DFT results

According to r2SCAN, Nb2 Pd1 Ta1 (Cmmm) has a B0 of 194 GPa.
At the LDA level, Ge1 Pb31 Se32 (R3m) shows a B0 of 56 GPa.
According to r2SCAN, Ge4 Os5 Zn1 (P4/mmm) has a B0 of 251 GPa.
According to r2SCAN, Cd1 Ge1 Sr1 (Pnma) has a B0 of 49 GPa.